Calculations on monoclinic InPd<sub>6</sub>Sr<sub>2</sub> [C2/m] with r2SCAN yield a CIELAB lightness of 78, a redness (a*) of 1, a CIELAB b* of 1 and a metric chroma C*<sub>ab</sub> of 2.
With r2SCAN+U, we obtain for triclinic Mo<sub>2</sub>O<sub>13</sub>P<sub>3</sub> [P-1] a C11 of 199 GPa, a C12 of 17.4 GPa, a C13 of 28.3 GPa, a C22 of 28.9 GPa, a C23 of 40.8 GPa and a C33 of 160 GPa.
Calculations on the 121Sb Mössbauer effect in hexagonal Zr<sub>5</sub>Sb<sub>3</sub>O [P6<sub>3</sub>/mcm] with r2SCAN yield a Sb Mössbauer isomer shift with respect to InSb of 1.98 mm/s, a nuclear quadrupole coupling constant of antimony of 6.35 mm/s, an electric field gradient V<sub>zz</sub> at Sb of 14.5 ×10²¹ V/m² and a quadrupole asymmetry parameter for antimony of 0.99.
With r2SCAN, we obtain for MnPt4Cu3 [I4/mmm] an average Bader volume of Mn of 9.6 Å^3, an average Bader volume of Pt of 17.4 Å^3 and an average Bader volume of Cu of 10.3 Å^3.
Calculations on tetragonal In<sub>4</sub>Pt<sub>5</sub>Pd<sub>4</sub> [I4/m] with r2SCAN (remark: metallic, and in good metals electrons carry most of the heat) yield a Pugh ratio (K/G) of 3.75, a speed of longitudinal sound waves of 4.05 km s⁻¹, a transverse wave speed c<sub>T</sub> of 1.80 km s⁻¹, a mean sound speed of 2.03 km s⁻¹, a Debye temperature θ<sub>D</sub> of 237 K and an amorphous limit of the lattice thermal conductivity of 0.66 W m⁻¹ K⁻¹.
With r2SCAN, we obtain for orthorhombic AlNi<sub>2</sub>Ho<sub>2</sub> [Immm] a bulk modulus B of 100 GPa.
With r2SCAN+rVV10, we obtain for triclinic C<sub>10</sub>H<sub>5</sub>ClO<sub>3</sub> [P-1] a C11 of 34.9 GPa, a C12 of 7.0 GPa, a C13 of 8.6 GPa, a C22 of 19.7 GPa, a C23 of 7.3 GPa and a C33 of 37.0 GPa.
Calculations on ZrVFe [Amm2] with r2SCAN yield a V/N of 15.7 A^3/atom.